Calculated properties

compound	symmetry	case	theory	surface energy γ [J/m^2]
orthorhombic AuO₄Pd₃	Cmmm, orthorhombic	(201)-oriented surface	r²SCAN	0.61